Q: What does r²SCAN+rVV10 give for monoclinic Hf0.5Zr0.5O2, space group P21/c, doped with gallium (6.25% of cation sites) and containing 1.56% compensating oxygen vacancies (lattice-matched to the polar phase's (001) plane under +1% biaxial strain, own minimum-energy orientation, cation disorder from a single Hf15Zr15Ga2O63 SQS)?
A: The density is 7.870 g/cm^3 and the effective polar phonon wavenumber is 347 cm-1.

Task: estimate the PBEsol result for Ta36Al24N40 with an amorphous structure (amorphized by a melt-quench cycle) (remark: a learned potential made the glass).
Answer: density 9.81 g/cm^3